First-principles data

Calculations on polar o-Hf0.5Zr0.5O2 with 3.12% of the cations replaced by Zn and 1.56% of the O sites left vacant as compensation ((001)-oriented film at -2% epitaxial strain, biaxial, one Zr16Hf15ZnO63 special quasirandom structure, uniform switching in which polar layers become spacers and vice versa) with r²SCAN+rVV10 yield a mean anion–cation relative displacement of 0.579 angstrom and a mean effective charge of an anion over its switching displacement of -2.04 e.